According to MS0, Ta4TiRu7 (No. 156) (remark: doubtful: it includes the strain energy of another functional's geometry) has an energy of mixing from Ti5Ru7 and Ta5Ru7 in the P-3m1 structure of 5.952 meV/atom.